First-principles data

compound	system	functional	remark	bond dissociation energy D_0 [eV]
gas-phase dissociation In(OEt)3 → In(OEt)2 + OEt	-	ωB97M-V//ωB97X-D3(BJ)	not checked against measurements; a structure keeps a stray imaginary mode	2.91
gas-phase dissociation GaMe(OMe)2 → GaMe(OMe) + OCH3	-	CCSD(T)//ωB97X-D3(BJ)	not checked against measurements	4.01
gas-phase bond fission of RuCl3 yielding RuCl2 + Cl	-	B2GP-PLYP-D3(BJ)//ωB97X-D3(BJ)	not checked against measurements	2.42
gas-phase dissociation GeCl2(NCMe) → GeCl2 + MeCN	NCMe: acetonitrile	PBE0-D3(BJ)//ωB97X-D3(BJ)	not checked against measurements	0.50
gas-phase bond fission of C2N2 yielding NCC + N	parent molecule: cyanogen	PBE0-D3(BJ)//ωB97X-D3(BJ)	not checked against measurements	8.62
the gas-phase dissociation GeCl2I2 → GeCl2I + I	-	CCSD(T)//ωB97X-D3(BJ)	not checked against measurements	2.43
gas-phase dissociation ZnMe(tBu) → ZnMe + tBu	-	PBE0-D3(BJ)//ωB97X-D3(BJ)	not checked against measurements	2.36
gas-phase bond fission of MgI(OH) yielding Mg(OH) + I	-	ωB97M-V//ωB97X-D3(BJ)	not checked against measurements	3.46